DFT results

At the RPBE level, Ni_Ru at the Σ3 (112)[11̄0] STGB in CsCl-type RuAl (1 solute atom per 0.87 nm²) (remark: not checked against measurements) shows a segregation energy from a substitutional site in bulk RuAl (negative if bound) (most stable site) of -0.01 eV.